Cr2Te2BrI (Pmm2) by r2SCAN+rVV10 (remark: doubtful: it includes the strain energy of another functional's geometry) → formation energy -0.73 eV/atom
Mg₃Se₂Te (Cm, No. 8) by DFT (r2SCAN) → bulk modulus 45 GPa